DFT results

crystal  symmetry  functional  energy above hull [meV/atom]  cohesive energy [eV/atom]  density [g/cm³]  formation energy with spin-orbit coupling [eV/atom]
RbPaSe2S  P4/mmm  r²SCAN+rVV10  8  4.89  5.36  -1.668